| compound | space group | method | ΔH$_f$ [eV per atom] |
|---|---|---|---|
| KPuO(AsO$_4$) | C2/c, No. 15 | r2SCAN | -2.38 |